DFT results

F-covered Si(111) at 10.4 F atoms/nm², starting from the clean (2×2) reconstruction with adatoms and rest atoms, removal of one surface atom as SiF3(g), surface unit cell of 1.53 nm² by rev-vdW-DF2//r²SCAN+rVV10 (remark: not checked against measurements; a rebuilt layer, which a real surface needn't reach; an upper bound) -> ΔE_rem (minimum over sites found, any ligands supplied by the surface) 3.09 eV
W(100) surface carrying 5.0 adsorbed fluorine atoms per nm², with no termination before adsorption, removal of one surface atom as WF(g), surface unit cell of 0.80 nm² by r²SCAN+rVV10 (remark: not checked against measurements; an upper bound; r2SCAN+rVV10's magnetism here may be an artefact) -> ΔE_rem (minimum over sites found, any ligands supplied by the surface) 8.56 eV
diamond(100) slab with Cl surface coverage of 11.9 atoms per square nanometre, built from the bare (2×1) surface with symmetric dimers, removal of one surface atom as CCl(g), surface unit cell of 1.01 nm² by rev-vdW-DF2//r²SCAN+rVV10 (remark: not checked against measurements; an upper bound; r2SCAN+rVV10's magnetism here may be an artefact) -> ΔE_rem (minimum over sites found, any ligands supplied by the surface) 6.68 eV
Ge(111), with one Cl on each top Ge atom, after adsorbing 2.4 O per nm², removal of one surface atom as GeCl(g), 1.25 nm² cell by rev-vdW-DF2//r²SCAN+rVV10 (remark: not checked against measurements; a rebuilt layer, which a real surface needn't reach; an upper bound) -> ΔE_rem (minimum over sites found, any ligands supplied by the surface) 2.53 eV
4H-SiC(000-1) with one H on each top C atom, after adsorbing 6.1 HF per nm², removal of one surface atom as SiF3(g), surface unit cell of 0.98 nm² by RPBE//r²SCAN+rVV10 (remark: not checked against measurements; a rebuilt layer, which a real surface needn't reach; an upper bound; on the hexagonally stacked one of this polytype's two terraces) -> ΔE_rem (minimum over sites found, any ligands supplied by the surface) 2.92 eV
GaN(10-10):OH,H (one OH per top Ga, one H per top N) + 8.1 HF nm⁻², removal of one surface atom as NH3(g), surface unit cell of 0.99 nm² by r²SCAN+rVV10 (remark: not checked against measurements; a rebuilt layer, which a real surface needn't reach; an upper bound) -> ΔE_rem (minimum over sites found, any ligands supplied by the surface) 1.58 eV